First-principles data

Crystal; Space group; System; Functional; Theoretical energy band gap [eV]; measured
Hf3ZrC2Sn2; #156; (11-20) facet, t_film = 5.0 Å; hybrid DFT (HSE06); 0.00; -
ScZr3Ru4; #166; (10-10) facet, t_film = 3.9 Å; DFT (PBEsol); 0.00; -
MnFe2PdNi2; #123; (110) facet, t_film = 3.7 Å; hybrid DFT (HSE06); 0.00; -
Zr2Ge; #189; -; hybrid DFT (HSE06); 0.00; -
α-dimagnesium tricarbide; -; (001) facet, t_film = 7.4 Å; hybrid DFT (HSE06); 1.85; -
Ti5Fe4Ga; #123; -; DFT-LDA; 0.00; -
TiPt2; -; film, in (010) orientation,, thickness ≈ 8 Å, Ag substituted for the outermost Pt; hybrid DFT (HSE06); 0.00; -
Li2BaSiTe4; #121; (100) facet, t_film = 15.0 Å; HSEsol; 1.74; -
W2Mo2Co; #8; (010) facet, t_film = 4.7 Å; DFT (PBEsol); 0.00; -
La4CSe3; P2/c; (010) surface, 8.4 Å film; hybrid DFT (HSE06); 0.00; -
BaLaAu4; P6/mmm; (11-20) surface, 4.8 Å film; HISS; 0.00; -
LaYBC2; I4mm; (100) surface, 11.2 Å film; HSE12; 0.00; -
Ba4PbAt4; #12; (110) facet, t_film = 9.6 Å; DFT (r2SCAN); 0.77; -
Hg; P63/mmc; -; DFT (r2SCAN); 0.00; Hg (solid): band gap = 0 eV (a metal, no gap)
BaSeS; #63; free-standing 2D crystal, number of layers: 3; optB86b-vdW; 1.13; -
Hg2SSe; I-42d; (110) surface, 6.4 Å film; HISS; 1.84; -
Li4CuNBr2; #71; -; WC; 1.11; -
Ti4SnC2Se; P-6m2; (11-20) surface, 6.4 Å film; hybrid DFT (HSE06); 0.00; -
Pb3STeSe; #5; -; TPSSh; 0.77; -
SrNiGa3; #107; -; r²SCAN+rVV10; 0.00; -
HfZrTa4Mo2C6; #6; -; hybrid DFT (HSE06); 0.00; -
La2PtSe; #166; (10-10) facet, t_film = 12.0 Å; hybrid DFT (HSE06); 0.00; -
CsKS; #129; (100) facet, t_film = 15.1 Å; r²SCAN+D3(BJ); 2.24; -
HfTiS2Se2; #10; -; HSE06+D3(BJ); 0.31; -
In2GaSb3; #12; -; DFT (r2SCAN); 0.00; -
Ti5Pd6Al; #71; -; DFT (r2SCAN); 0.00; -
Y4AsP2Sb; #65; -; hybrid DFT (HSE06); 0.00; -
Zr2Rh2In; #127; (100) facet, t_film = 11.2 Å; hybrid DFT (HSE06); 0.00; -
ScTaGa; P4/nmm; -; hybrid DFT (HSE06); 0.00; -
Ta8VCr3Fe4; #123; -; DFT (PBEsol); 0.00; -
CuBO2; #122; (110) facet, t_film = 12.2 Å; hybrid DFT (HSE06); 2.96; -
SrHOBr; C2/m; -; HISS; 6.31; -